Calculated properties

Crystal  System  Theory  Remark  Result
Cu(111) (clean surface)  surface Cu atom (bonded to 9 Cu, and to S of the adsorbate; level with the adsorbate-free surface's top heavy atom) beside intact adsorbed SF4, θ = 1.14 nm⁻²  r²SCAN ΔSCF on r²SCAN+rVV10 geometries  its lab check passed, but had no case like this  binding energy of the Cu 2p3/2 photoemission line (zero at the Fermi level, calibrated using one measured line) 933.02 eV; Cu 2p3/2 core-level shift with respect to the substrate line 0.21 eV; Cu 2p3/2 initial-state shift vs. the substrate line 0.32 eV; final-state term of ΔE_B(Cu 2p3/2) relative to the substrate peak -0.11 eV
bare Cu2O(111)  surface Cu atom (bonded to O, and to Cl of the adsorbate; 0.7 Å below the adsorbate-free surface's top heavy atom; Cu-O 1.85 Å, Cu-adsorbate Cl 2.10 Å) beside reacted SiCl4 (split into Cl3Si (on Cu and O) and Cl (on Cu)), coverage 0.81 per nm²  r²SCAN ΔSCF on r²SCAN+rVV10 geometries  its lab check passed, but had no case like this; another termination may be more stable; the surface is metastable, as it has a lower form; includes a rearrangement of the slab; its calibration, in a metal, may not carry over; other products may be lower; less sure for a transition metal in a compound  Cu 2p3/2 BE (vs. E_vac of the adsorbate-free surface, one-point calibration to experiment) 937.70 eV